DFT results

compound; symmetry; case; functional; remark; result
AgAuCdGeTe₄; I-4; -; LDA; doubtful: it includes the strain energy of another functional's geometry; formation energy -0.07 eV per atom
barium hexafluorosilicate; Fm-3m; -; GGA-PBEsol; -; "mean electronic relative permittivity 1.824; long-wavelength refractive index (mean over directions) 1.351; birefringence (extraordinary less ordinary index) 0.000"
A15 Nb₃Au; -; under biaxial strain of +1% in the (110) plane, other dimensions fixed; HSE; without LO-TO splitting; highest zone-center phonon 187 cm⁻¹
LiCaP; P4/nmm; -; GGA-PBEsol; -; lowest optical phonon at the zone centre (negative if imaginary) 147.2 cm⁻¹